DFT results

We ran LDA on the (001) facet of NaO4S (No. 2) (5.8 Å thick film) (remark: doubtful: it includes the strain energy of another functional's geometry) and found that its γ_surf is 0.35 J/m².
We ran GGA-PBEsol on niobium substituting for zinc in chalcopyrite As2SiZn (1-in-10 replacement) and found that its calculated HOMO-LUMO energy gap ΔEHL is 0.000 eV.
When the (001) facet of Al12Ti (No. 204) (3.8 Å thick film) is calculated with r²SCAN, the density of electronic states g(E) within roughly 0.2 eV on either side of the Fermi level is 0.652 states/eV per atom.
We ran r2SCAN+rVV10 on arsenic substituting for sulfur (site 2 of 2) in B2Cu2S3Se (No. 5) (1-in-12 replacement) and found that its substitution energy E_sub is 1.74 eV.